Computed values

DSH gives Mg2Rb2PAs [P4mm] a calculated band gap Eg of 2.34 eV.